Computed values

HSE06 run on InGa4ScN6 in Pmm2 finished: energy of mixing from Ga5ScN6 and In5ScN6 in the Pmm2 structure = 14.57 meV/atom
PBEsol run on In4GaScN6 in Pmm2 finished: energy of mixing from Ga5ScN6 and In5ScN6 in the Pmm2 structure = 11.16 meV/atom, hole mass (harmonic mean over directions) = 0.241 m_e